formula, symmetry, system, theory, remark, result
K2BaIrO4, I-4m2, -, DFT-HSE06, -, max. atomic spin moment ms 1.733 μB
BaSrYFeO6, F-43m, -, DFT-r2SCAN, -, max. atomic spin moment ms 2.566 μB
ErPtO2, R-3m, on the lattice of ErNiO2, TM, -, max. atomic spin moment ms 2.866 μB
BaMnZnF6, P312, -, DFT-r2SCAN, -, max. atomic spin moment ms 4.609 μB
BaFe2Sb4O14, C2/c, -, HLE17, -, max. atomic spin moment ms 4.009 μB
C12H14MnN4O14, P-1, at 1.5 GPa, r2SCAN+rVV10+SOC, -, max. atomic spin moment ms 4.190 μB; largest orbital moment magnitude on any atom 0.012 μB
IrRuO3, Pm-3m, -, DFT-PBEsol, doubtful: two programs disagree under PBEsol, max. atomic spin moment ms 1.651 μB
VSSe, Cm, -, HSE06+D3(BJ), -, max. atomic spin moment ms 1.201 μB
CoNb2O6, C2/m, -, LDA+U, -, max. atomic spin moment ms 2.678 μB
cubic PuAl3, -, +3% biaxial strain in the (001) plane, rVV10, doubtful: the result may have an error that comes from the set-up or the analysis, max. atomic spin moment ms 4.905 μB
CaCr2S4, P2/m, spins 120° spiral, LDA+U, -, max. atomic spin moment ms 2.870 μB; magnetic energy difference ΔE vs. the FM-start calculation -0.377 meV per Cr atom
Mg2HgMnTe4, P3m1, -, M08-SO, not the ground state, max. atomic spin moment ms 4.651 μB; 50th-percentile optical transition energy 7.117 eV